DFT-r2SCAN predicts that an In atom occupying an Zr site in amorphous Cu50Zr50 (site average) (remark: not checked against measurements; a learned potential made the glass; only 1 site gave a value) has a formation energy of the substitutional atom, bulk In and Zr references of -0.34 eV.

HSE06 on r2SCAN geometries gives Si_P substitutional defect in the P core of a pure-edge Lomer dislocation in indium phosphide (F-43m) (Burgers vector 1/2⟨110⟩, line along ⟨110⟩, glide plane (001), core structure: 5/7 ring, one defect per 16.7 Å of line) (remark: the same calculation in r2SCAN missed its lab check in Si; includes the potential of a charged line, which depends on the cell; the crystal between the cell's cores is strongly sheared) a defect–dislocation interaction energy, attraction counted as positive, Fermi energy 0.44 eV above the valence band edge of 0.89 eV and a defect–dislocation interaction energy, attraction counted as positive, Fermi energy 0.91 eV above the valence band edge of 0.89 eV.

rev-vdW-DF2 predicts that the reaction SiH3N(CH3)2* → N(CH3)2* + SiH3* on Si-terminated C54-TiSi2(111) precovered with 17.6 Ti per nm² (periodic surface cell of 1.36 square nanometres) (remark: the program warned about an electronic state) has a N-Si bond length in the transition state (breaking bond) of 2.33 angstrom, an imaginary frequency of the transition state (magnitude, rigid slab) of 100 cm⁻¹, a Bader charge on the adsorbate in the transition state (net) of -1.50 e and a ZPE correction to the forward barrier of -0.03 eV.

r2SCAN+rVV10 gives the reaction Si-O + H2S → Si-SH + H-O of one molecule with one Si-O bond in methylated silica glass (SiCOH) with three Si atoms per methyl group (simulation cell Si30C10O55H30) (for one representative 1.62 Å Si–O bond, attacked Si coordinated by 4 O, leaving O by 2 Si, Si–O–Si angle 137°) (remark: the glass is a bond-switching model; the attacked bond doesn't fully break) a ΔZPE of reaction (vs. free molecule + bare glass) of 0.16 eV.

harmonic transition-state theory on r2SCAN+rVV10//rev-vdW-DF2 gives the reaction WOF4* + Si* → WOF3* + SiF* on Si-terminated tetragonal WSi2(112) precovered with 12.9 O per nm² (1.24 nm² cell) (remark: the same calculation in rev-vdW-DF2 missed its lab check on clean surfaces' barriers; the surface itself rearranges; the layer rearranges into a higher form than its reference, and a lower one may exist; the barrier may be too high, as the path starts above the reactants' lowest state; may include a further rebuilding of the surface) a common logarithm of the rate constant of the back reaction in s⁻¹ per site, at 300 °C and unit coverages of -18.1.

RPBE on r2SCAN geometries gives Sn migration by the vacancy mechanism in Ta2C (P-3m1) (on Ta's site, paired with a vacancy of Ta, rich limits set by the pure elements or spontaneous vacancies, ignoring other compounds) (remark: the same calculation in r2SCAN missed its lab check; diffusion in real samples may be far faster) an activation energy for diffusion including vacancy formation in the tantalum-rich limit of 8.11 eV and an activation energy for diffusion including vacancy formation in the carbon-rich limit of 7.11 eV.

DFT-HSE06 predicts that near-interfacial Si_i defect in a SiO2/Si3N4 stack (position 6.6 Å into a-Si3N4 from interface 2, 4 N nearest neighbours at charge +4, 1 H + 2 N + 1 Si nearest neighbours at charge -2) (remark: one site in one model; the glass itself may hold the carrier; includes a wider rearrangement of the stack; its rebonding leaves an atom further out short of a bond; the defect moves or rebonds away from this site; not converged with the cell's size; this method missed its lab check; includes rebonding) has a total mass-weighted displacement, +4/+2 of 10.0 amu^½ Å.

r2SCAN+rVV10 predicts that a surface Co atom (bonded to 9 Co, and to Al of the adsorbate; 0.1 Å below the adsorbate-free surface's top heavy atom; one of 2 alike) beside the adsorbed product of the step AlCl3 → AlCl2* + Cl* on bare Co(0001) slab (coverage = 1.19/nm2) (remark: the product may have lower forms) has a min. Co-Co bond distance of 2.36 angstrom, a maximum Co–Co bond length of 2.56 angstrom and a Co–Al bond length to the adsorbate of 2.28 angstrom.

DFT-HSE06 gives a pair made of Hf on the Si site and a Si-on-N antisite in beta-silicon nitride (charge -2, spin 1/2, on the N site with 3 Si at a mean 1.74 Å, about C1 symmetry, nucleus: N with 3 Si at 1.70 to 1.81 Å, 4.16 Å from the atom with the most spin) an a_iso(¹⁴N) of 20.4 MHz, a dipolar hyperfine coupling T of ¹⁴N (A∥ = A_iso + 2T) of 2.15 MHz, an e²Qq/h (¹⁴N) of -2.25 MHz, an electric field gradient asymmetry parameter of 0.10, a ∫(ρ↑ − ρ↓) dV over the atom's Voronoi cell of 0.054 electrons and a local s-channel spin population (PAW-sphere projection) of 0.007 electrons.

DFT-HSE06 gives Cd on the Ti site in macedonite (lead titanate) (remark: a further charge may be stable) a highest stable charge state of 0.00 e and a lowest stable net charge of -2 e.

a mean-field microkinetic model on rev-vdW-DF2 (worse than guessing on published processes) gives thermal ALD of CuAl on Al/Cu-terminated η2-CuAl(001) (axes b < c < a) from Cu(hfac)(vtms), then AlCl3, then H2 (doses: 10 Pa for 2 s then 100 Pa for 10 s then 100 Pa for 10 s, with 5 s purges, hfac: hexafluoroacetylacetonate, vtms: vinyltrimethylsilane, SiC5H12) (remark: this model missed its lab check; the precursor already loosens a ligand as it lands; the model has no sink for the precursor's carbon, so any that stays limits growth; saturation is unsure, as dense layers rebuild the surface; no growth of CuAl; that may be false, as this functional puts deposition too far uphill) a net number of Al atoms deposited per unit area per cycle at 400 °C of 0.00 atoms/nm² and a net number of Cu atoms deposited per unit area per cycle at 400 °C of 0.00 atoms/nm².

HISS + one-dimensional multiphonon theory with HSE06 coupling predicts that Ga on As's site next to interstitial H in zinc-blende GaAs (F-43m) (net spin 0 μB at charge +1 and 1 μB at charge 0) (remark: the spin is unsure; near or past the s-wave limit, so it only shows fast capture; such values missed their lab check badly, and real capture can be far faster) has a direct multiphonon-emission cross section for valence-band hole capture at 300 K, q = 0 of 2e-13 cm².

PBEsol on r2SCAN geometries gives Ta migration by the vacancy mechanism in MoC (P-6m2) (on Mo's site, paired with a vacancy of Mo, rich limits set by the pure elements or spontaneous vacancies, ignoring other compounds) (remark: the same calculation in r2SCAN missed its lab check; diffusion in real samples may be far faster) an activation energy for diffusion including vacancy formation in the molybdenum-rich limit of 9.27 eV and an activation energy for diffusion including vacancy formation in the carbon-rich limit of 8.82 eV.

r2SCAN+rVV10 gives a surface Zr atom (bonded to 6 O, and to C of the adsorbate; 1.8 Å below the adsorbate-free surface's top heavy atom) beside reacted CF2 (split into CHFO (with OH from the slab, on Zr) and F (on Zr)) on hydroxylated monoclinic ZrO2(-111) surface (4.5 bridging OH/nm²) (coverage = 0.75/nm2) (remark: other products may be lower) a Zr-O bond length (min) of 2.08 angstrom, a longest Zr-O bond distance of 2.22 angstrom and a Zr–C bond length to the adsorbate of 2.49 angstrom.

HISS predicts that interstitial H near the interface of pseudomorphic Al0.25Ga0.75As on GaAs(001) (7.0 Å into the GaAs from interface 2, bonded to 1 As + 1 Ga at charge +1, bonded to 1 Ga at charge -1) (remark: one site in one model; shallow levels aren't counted; its depth differs with its charge) has a stable charge state at the VBM of GaAs of 1 e and an equilibrium charge state with EF at the conduction band edge of GaAs of -1 e.

DFT-r2SCAN predicts that the recoil ejection of Al from the surface of initially clean Al(110) surface with O at a coverage of 1.1 × 10¹⁴ cm⁻² (Al kicked along the outward surface normal, bonded to the surface by 6 Al-Al and 1 Al-O bonds, 0.43 Å beneath the topmost atom, 0.90 nm² supercell, T = 0 K) (remark: this method missed its lab check on differences between elements' cohesive energies) has a frozen-geometry removal energy E_rem of neutral Al of 4.64 eV.